First-principles data

At the PBEsol level, Sn substituting for As in c-boron arsenide (charge state -1) shows a distance between Sn and its 4 nearest B neighbours of 2.20 Å and a Sn–B stretching force constant for the 4 nearest B neighbors of 9.5 eV/Å².